First-principles data

## In2GeTe4 (I-42m, #121)
r2SCAN+rVV10 results
Te 5s PDOS per atom integrated over occupied states: 1.7
mean energy of the filled tellurium 5s states measured from the Fermi level: -11.75 eV
Te 5p PDOS per atom integrated over occupied states: 4.3
mean energy of the filled tellurium 5p states measured from the Fermi level: -3.24 eV

## Ag2Pd3Y2 (C2/m, #12)
DFT-r2SCAN results
Y 4d PDOS per atom integrated over occupied states: 2.1
mean energy of the filled yttrium 4d states measured from the Fermi level: -2.51 eV
Pd 4d PDOS per atom integrated over occupied states: 9.4
mean energy of the filled palladium 4d states measured from the Fermi level: -2.86 eV
Ag 4d PDOS per atom integrated over occupied states: 9.8
mean energy of the filled silver 4d states measured from the Fermi level: -4.97 eV

## BiSc6Sb3As2 (C2/m, #12)
DFT-r2SCAN results
imaginary part of the interband dielectric function at 0.5 eV: 7.5
imaginary part of the interband dielectric function at 0.75 eV: 5.5
imaginary part of the interband dielectric function at 1 eV: 13
imaginary part of the interband dielectric function at 1.25 eV: 16
imaginary part of the interband dielectric function at 1.5 eV: 16
imaginary part of the interband dielectric function at 2 eV: 14

## Ba3RhAg (P21/m)
DFT-r2SCAN results
average Bader volume of Ba: 36.7 Å³
average Bader volume of Rh: 39.0 Å³
average Bader volume of Ag: 50.7 Å³

## RhZrGe (P-62m, #189)
DFT-r2SCAN results
average Bader volume of Zr: 13.5 Å³
average Bader volume of Rh: 19.9 Å³
average Bader volume of Ge: 17.4 Å³

## WUB4 (Cmmm, #65)
DFT-r2SCAN results
U 6d PDOS per atom integrated over occupied states: 2.7
mean energy of the filled uranium 6d states measured from the Fermi level: -4.40 eV
U 5f PDOS per atom integrated over occupied states: 2.8
mean energy of the filled uranium 5f states measured from the Fermi level: -1.17 eV
W 5d PDOS per atom integrated over occupied states: 4.7
mean energy of the filled tungsten 5d states measured from the Fermi level: -3.61 eV

## GaCoLa3S7 (P6_3, #173)
DFT-r2SCAN results
c-axis electron effective mass: 2.9 m0

## Zn2RhTi (F-43m, #216)
DFT-r2SCAN results
average QTAIM charge of Ti: 1.39 e
average QTAIM charge of Rh: -1.31 e
average QTAIM charge of Zn: -0.04 e

## Cu2Sr2SeSF2 (P4mm, #99)
DFT-r2SCAN results
shear modulus G: 33.9 GPa
elastic modulus: 87.5 GPa
Poisson's ratio ν: 0.29
mass per unit volume: 5.36 g/cm³
modulus of hydrostatic compression: 69.6 GPa
universal anisotropy index A^U: 0.45

## Ag4Cu2Sr3 (C2/m, #12)
DFT-r2SCAN results
imaginary part of the interband dielectric function at 0.5 eV: 43
imaginary part of the interband dielectric function at 0.75 eV: 18
imaginary part of the interband dielectric function at 1 eV: 8.1
imaginary part of the interband dielectric function at 1.25 eV: 13
imaginary part of the interband dielectric function at 1.5 eV: 17
imaginary part of the interband dielectric function at 2 eV: 12

## LuTlGeS3 (P2_1/m, #11)
r2SCAN+rVV10 results
C46: 8.0 GPa

## H6O2UF6 (C2/m, #12)
DFT-HSE06 results
calculated bandgap: 3.70 eV